Calculated properties

* Ag2 F3 (R-3c), starting from the R-3c structure: HISS (remark: doubtful: the run may have ended in a false, metastable or unconverged electronic or spin state) density of states within about 0.2 eV of the Fermi level 0.298 states/eV per atom
* Au1 In4 Li1 Sr2 (Amm2): hybrid DFT (HSE06) density of states within about 0.2 eV of the Fermi level 0.327 states/eV per atom
* Bi2 In3 P1 (P4/mmm): MS-PBEl density of states within about 0.2 eV of the Fermi level 0.505 states/eV per atom
* Co2 Cu1 Sn4 (C2/m): hybrid DFT (HSE06) density of states within about 0.2 eV of the Fermi level 0.479 states/eV per atom
* Pt1 Ta2 Te6 (C2/m): OFR2 density of states within about 0.2 eV of the Fermi level 0.469 states/eV per atom
* Ag2 Al3 Cu2 (I4mm): DFT-PBEsol density of states within about 0.2 eV of the Fermi level 0.312 states/eV per atom
* Mo3 Ti4 (Cm): hybrid DFT (HSE06) density of states within about 0.2 eV of the Fermi level 0.741 states/eV per atom
* Ag1 P3 Pt4 Sr2 (P-4m2): N12 (remark: doubtful) density of states within about 0.2 eV of the Fermi level 0.394 states/eV per atom
* Ru7 Ti2 (Fmmm), +1.5% [001] uniaxial strain: DFT-PBEsol density of states within about 0.2 eV of the Fermi level 1.262 states/eV per atom, energy relative to the unstrained cell 2.310 meV/atom, uniaxial stress, positive in tension 3.276 GPa
* Al2 As3 In2 N1 (Amm2), strained +4.5% in shear between [100] and [001]: DFT (r2SCAN) (remark: doubtful: the average over energy may be far from the value at the Fermi level itself, and can even change the other way) density of states within about 0.2 eV of the Fermi level 0.104 states/eV per atom
* Al1 Cd3 Ni4 (I4/mmm): hybrid DFT (HSE06) density of states within about 0.2 eV of the Fermi level 0.420 states/eV per atom
* C1 N3 Nb3 Ti1 (R3m), ε_biax = -3% in the (10-10) plane: DFT-PBEsol density of states within about 0.2 eV of the Fermi level 0.395 states/eV per atom, energy relative to the unstrained cell 36.01 meV/atom, mean in-plane stress, positive in tension -18.96 GPa
* Sc3Ni (Cmcm): DFT (r2SCAN) density of states within about 0.2 eV of the Fermi level 1.253 states/eV per atom
* B6 Cr1 Nb2 (P6/mmm): DFT (LDA) density of states within about 0.2 eV of the Fermi level 0.351 states/eV per atom, spin polarisation near the Fermi level -6.18 %, largest spin moment on one atom 1.192 μB, magnetocrystalline anisotropy (positive for an easy axis) 0.003 meV/atom, magnetocrystalline anisotropy per volume (positive for an easy axis) 0.050 MJ/m³, orbital moment of the most magnetic element -0.002 μB
* As1 Cr1 Ir5 (P4/mmm): DFT-PBEsol density of states within about 0.2 eV of the Fermi level 0.609 states/eV per atom, spin polarisation near the Fermi level 20.03 %, largest spin moment on one atom 1.067 μB, magnetocrystalline anisotropy per volume (positive for an easy axis) -3.189 MJ/m³, orbital moment of the most magnetic element 0.075 μB
* Pt5 Yb1 (P6/mmm), +2.4% [0001] uniaxial strain: AM05 (remark: doubtful: the average over energy may be far from the value at the Fermi level itself, and can even change the other way) density of states within about 0.2 eV of the Fermi level 3.700 states/eV per atom